First-principles data

Q: What does EAM (force field) give for Co2NiCu in Pmm2 (-1.2% biaxial strain in the (001) plane)?
A: The average volume per atom is 11.1 Å³ per atom.

Task: estimate the PET-OMat-S (machine-learned potential) result for RbZn2Al2 in I4/mmm (remark: doubtful: it relaxed to a cell whose proportions differ from the given one's by over 8%).
Answer: average volume per atom 24.3 Å³ per atom